{"formula": "CuAg₃O₂", "sg": "C2/m, #12", "xc": "r²SCAN", "frequency of the highest optical mode at Γ in the computed cell [cm⁻¹]": 605.9}
{"formula": "HgIn₂Te₃Se", "sg": "Cm, #8", "xc": "HSE", "frequency of the highest optical mode at Γ in the computed cell [cm⁻¹]": 193.4, "alloy formation enthalpy from the P-42m parent compounds HgIn₂Se₄ and HgIn₂Te₄ [meV per atom]": 6.269}
{"formula": "ordered Sn₀.₂₅Ge₀.₇₅O", "sg": "R3, #146", "xc": "PET-OMat-S (machine-learned potential)", "frequency of the highest optical mode at Γ in the computed cell [cm⁻¹]": 454.5, "alloy formation enthalpy from the P213 parent compounds SnO and GeO [meV per atom]": -9.865}
{"formula": "CdGa₂SiO₆", "sg": "R3, #146", "xc": "HSE", "frequency of the highest optical mode at Γ in the computed cell [cm⁻¹]": 763.4}